harmonic transition-state theory on r2SCAN+rVV10//rev-vdW-DF2 predicts that the surface reaction Cu(CH3C(CH2)CH3)(ads) → Cu(ads) + CH3C(CH2)CH3(ads) on θ-CuAl2(001), Al-terminated (remark: the same calculation in rev-vdW-DF2 missed its lab check on barriers; the saddle has no imaginary mode on a rigid slab; the saddle is mainly another motion than the bond's breaking) has a log10 k_fwd (s⁻¹) at 200 °C of 1.6, a log10 k_fwd (s⁻¹) at 300 °C of 3.4 and a log10 k_fwd (s⁻¹) at 400 °C of 4.6.
harmonic transition-state theory on optB88-vdW//rev-vdW-DF2 gives H2* + I* → HI* + H* on Cu(111) (remark: the same calculation in rev-vdW-DF2 missed its lab check on barriers; probably too high; only an estimate, as no saddle converged) a log10 of the forward rate coefficient in s⁻¹ per surface site at 200 °C, for unit coverages of the reactants of -2.8, a log10 of the forward rate coefficient in s⁻¹ per surface site at 300 °C, for unit coverages of the reactants of -0.6, a log10 of the forward rate coefficient in s⁻¹ per surface site at 400 °C, for unit coverages of the reactants of 1.0 and a log10 of the reverse reaction rate per site in s⁻¹ at unit coverages and 300 °C of 12.9.
harmonic transition-state theory on optB88-vdW//rev-vdW-DF2 gives the reaction RuF5* + Si* → RuF4* + SiF* on Ru/Si-terminated CsCl-type RuSi(110) (remark: the same calculation in rev-vdW-DF2 missed its lab check on barriers; the barrier may be too low, as DFT didn't follow the whole path) a log10 of the forward rate coefficient in s⁻¹ per surface site at 200 °C, for unit coverages of the reactants of 0.2, a log10 of the forward rate coefficient in s⁻¹ per surface site at 300 °C, for unit coverages of the reactants of 1.9, a log10 of the forward rate coefficient in s⁻¹ per surface site at 400 °C, for unit coverages of the reactants of 3.0 and a log10 of the reverse reaction rate per site in s⁻¹ at unit coverages and 300 °C of -9.3.
harmonic transition-state theory on RPBE//rev-vdW-DF2 predicts that the reaction Ni(tmeda)Cl* → NiCl* + tmeda* on Si-terminated NiSi2(111) (tmeda: tetramethylethylenediamine) (remark: the barrier may be far too high, as the path may not begin at the reactant's lowest pose) has a log10 k_fwd (s⁻¹) at 200 °C of 4.8, a log10 k_fwd (s⁻¹) at 300 °C of 6.2, a log10 k_fwd (s⁻¹) at 400 °C of 7.2 and a log10 of the reverse reaction rate per site in s⁻¹ at unit coverages and 300 °C of 5.8.
harmonic transition-state theory on optB88-vdW//rev-vdW-DF2 predicts that the reaction cyclo[C(CC)CHCHC(CH)CHCH]* → cyclo[C(C)CHCHC(CC)CHCH]* + H* on Ru(0001) (remark: the same calculation in rev-vdW-DF2 missed its lab check on barriers) has a log10 k_fwd (s⁻¹) at 200 °C of 8.5, a log10 k_fwd (s⁻¹) at 300 °C of 9.4, a log10 k_fwd (s⁻¹) at 400 °C of 10.0 and a log10 of the reverse reaction rate per site in s⁻¹ at unit coverages and 300 °C of 7.3.
harmonic transition-state theory on rev-vdW-DF2 predicts that the conversion of cyclo[CCCHCHCHCH]* to cyclo[CCCCHCHCH]* + H* over Si-terminated t-WSi2(112) (t = tetragonal) (remark: this method missed its lab check on barriers; a much lower path may exist) has a log10 k_fwd (s⁻¹) at 200 °C of -1.0, a log10 k_fwd (s⁻¹) at 300 °C of 1.4, a log10 k_fwd (s⁻¹) at 400 °C of 3.0 and a log10 of the reverse reaction rate per site in s⁻¹ at unit coverages and 300 °C of -1.7.
harmonic transition-state theory on r2SCAN+rVV10//rev-vdW-DF2 predicts that SiF3N(CH3)2* dissociation to SiF2N(CH3)2* + F* over the hexagonal MoSi2(10-11) surface with Si termination (remark: the same calculation in rev-vdW-DF2 missed its lab check on barriers) has a log10 k_fwd (s⁻¹) at 200 °C of 0.2, a log10 k_fwd (s⁻¹) at 300 °C of 2.0, a log10 k_fwd (s⁻¹) at 400 °C of 3.3, a log10 of the reverse reaction rate per site in s⁻¹ at unit coverages and 300 °C of -2.6 and a base-10 logarithm of the reactive sticking coefficient at 300 °C of -10.6.
harmonic transition-state theory on RPBE//rev-vdW-DF2 predicts that the decomposition of Ta(N(CH3)2)3* to Ta(N(CH3)2)2* and N(CH3)2* on the aluminum-terminated (110) surface of Al3Ta has a log10 k_fwd (s⁻¹) at 200 °C of 3.1, a log10 k_fwd (s⁻¹) at 300 °C of 4.9, a log10 k_fwd (s⁻¹) at 400 °C of 6.1 and a log10 of the reverse reaction rate per site in s⁻¹ at unit coverages and 300 °C of 1.5.
harmonic transition-state theory on r2SCAN+rVV10//rev-vdW-DF2 gives the reaction Rh(CH2CHCHCH2)(Cp)* → Rh(cyclo[CCHCHCHCH])(CH2CHCHCH2)* + H* on Rh(211) (remark: the same calculation in rev-vdW-DF2 missed its lab check on barriers; the slab's lower magnetic state isn't used) a log10 k_fwd (s⁻¹) at 200 °C of 8.5, a log10 k_fwd (s⁻¹) at 300 °C of 9.3, a log10 k_fwd (s⁻¹) at 400 °C of 9.8, a log10 of the reverse reaction rate per site in s⁻¹ at unit coverages and 300 °C of -0.7 and a base-10 logarithm of the reactive sticking coefficient at 300 °C of 0.0.
harmonic transition-state theory on optB88-vdW//rev-vdW-DF2 predicts that the surface reaction SiHN(CH3)2(a) → N(CH3)2(a) + SiH(a) on ZrSi2(021) terminated by Si (cell with c < a < b) (remark: the same calculation in rev-vdW-DF2 missed its lab check on barriers) has a log10 k_fwd (s⁻¹) at 200 °C of 8.7, a log10 k_fwd (s⁻¹) at 300 °C of 9.3, a log10 k_fwd (s⁻¹) at 400 °C of 9.7 and a log10 of the reverse reaction rate per site in s⁻¹ at unit coverages and 300 °C of 3.4.
harmonic transition-state theory on optB88-vdW//rev-vdW-DF2 gives acac(ads) → CH3CCHC(CH3)O(ads) + O(ads) on NiAl(110) with mixed Al/Ni termination (acac: acetylacetonate) (remark: the same calculation in rev-vdW-DF2 missed its lab check on barriers) a log10 k_fwd (s⁻¹) at 200 °C of 5.9, a log10 k_fwd (s⁻¹) at 300 °C of 6.9, a log10 k_fwd (s⁻¹) at 400 °C of 7.5 and a log10 of the reverse reaction rate per site in s⁻¹ at unit coverages and 300 °C of 7.6.
harmonic transition-state theory on r2SCAN+rVV10//rev-vdW-DF2 predicts that cyclo[CCHCHCHCH]* → cyclo[CCCHCHCH]* + H* on Ni/Si-terminated NiSi(111) (remark: the same calculation in rev-vdW-DF2 missed its lab check on barriers) has a log10 k_fwd (s⁻¹) at 200 °C of 5.0, a log10 k_fwd (s⁻¹) at 300 °C of 6.5, a log10 k_fwd (s⁻¹) at 400 °C of 7.5 and a log10 of the reverse reaction rate per site in s⁻¹ at unit coverages and 300 °C of 0.1.